InGaZnO4 (space group P2/m), vacancy of In next to interstitial H, Ga and Zn ordered in rows, charge -1, spin 1/2, on the In site with 6 O at a mean 2.19 Å, about Cs symmetry, nucleus: Zn with 5 O at 1.97 to 2.20 Å, 2.02 Å from the atom with the most spin by hybrid DFT (HSE06) (remark: the isotropic part lacks core polarization) → isotropic hyperfine coupling constant of ⁶⁷Zn -17.5 MHz, axial component (A∥ − A_iso)/2 of the ⁶⁷Zn hyperfine tensor 1.98 MHz
wurtzite ZnO (space group P63mc), Mg on Zn's site next to a vacancy of Zn, charge -1, spin 1/2, about Cs symmetry, nucleus: Zn with 4 O at 1.96 to 1.99 Å, 4.81 Å from the atom with the most spin, mean of 2 alike by r2SCAN on HSE06 geometries (remark: the isotropic part lacks core polarization) → isotropic hyperfine coupling constant of ⁶⁷Zn -3.24 MHz, axial component (A∥ − A_iso)/2 of the ⁶⁷Zn hyperfine tensor 0.41 MHz
β-Si3N4, Zn at the Si position, charge -1, spin 1/2, about Cs symmetry, nucleus: Zn with 4 N at 1.91 to 1.99 Å, part of the defect, 1.99 Å from the atom with the most spin by hybrid DFT (HSE06) (remark: the isotropic part lacks core polarization) → isotropic hyperfine coupling constant of ⁶⁷Zn -12.8 MHz, axial component (A∥ − A_iso)/2 of the ⁶⁷Zn hyperfine tensor -1.83 MHz
diamond cubic Si (space group Fd-3m), Ge on Si's site next to Zn on Si's site, charge 0, spin 1, about Cs symmetry, nucleus: Zn with 3 Si at 2.33 to 2.44 Å and 1 Ge at 2.50 Å, part of the defect, 2.5 Å from the atom with the most spin by PBEsol on HSE06 geometries (remark: the ground state is unsure; the isotropic part lacks core polarization) → isotropic hyperfine coupling constant of ⁶⁷Zn -3.68 MHz, axial component (A∥ − A_iso)/2 of the ⁶⁷Zn hyperfine tensor -3.55 MHz